Computed values

| formula | system | functional | remark | result |
|---|---|---|---|---|
| HfCl4 adsorbed on amorphous SiO2 (F: 4.1 nm⁻²) | molecularly adsorbed at 0.69 per nm² | r2SCAN+rVV10 | not checked against measurements; one small patch, and a learned potential made the glass; the surface is metastable, as it has a lower form | E_ads (negative for stable adsorption) -0.62 eV |
| Ru(chd)(CO)3 adsorbed on Ru(0001) precovered with 3.8 NH per nm² | 1.59 nm² cell, chd: 1,3-cyclohexadiene | r2SCAN+rVV10//rev-vdW-DF2 | the same calculation in rev-vdW-DF2 missed its lab check on clean surfaces | adsorption energy (negative values indicate binding) -3.79 eV; adsorption energy penalty vs. the clean surface (positive = weaker binding) 0.60 eV |
| F-precovered Mo(321) (10.8 F per nm²) with adsorbed H2 | periodic surface cell of 1.11 square nanometres | optB88-vdW//rev-vdW-DF2 | the same calculation in rev-vdW-DF2 missed its lab check on clean surfaces | adsorption energy (negative values indicate binding) -0.10 eV |
| 2,2,6,6-tetramethyl-3,5-heptanedione (enol) adsorbed on Si(100)-(2×1), with one Cl on each dimer atom | molecularly adsorbed at 0.42 per nm² | HSE06-D3//r2SCAN+rVV10 | not checked against measurements | E_ads (negative for stable adsorption) -0.56 eV |
| MeNCH2 adsorbed on hydroxylated α-Al2O3(0001), with 15.3 bridging OH per nm² | molecularly adsorbed at 0.73 per nm² | RPBE-D3//r2SCAN+rVV10 | not checked against measurements | E_ads (negative for stable adsorption) -0.50 eV |
| NbCl5(ads) on a-HfO2, OH site density 6.7 /nm² | molecularly adsorbed at 0.84 per nm² | r2SCAN+rVV10 | not checked against measurements; one small patch, and a learned potential made the glass; a bond of the surface opens | E_ads (negative for stable adsorption) -2.38 eV |
| Al(Me-amd)(CH3)2 adsorbed on Rh(111) | Me-amd: N,N'-dimethylacetamidinate | RPBE//rev-vdW-DF2 | the same calculation in rev-vdW-DF2 missed its lab check; some starts fell apart, so it may be short-lived | adsorption energy (negative values indicate binding) -0.13 eV; E_f (vs. Al(s), CH4(g), NH3(g), H2(g)) 5.51 eV |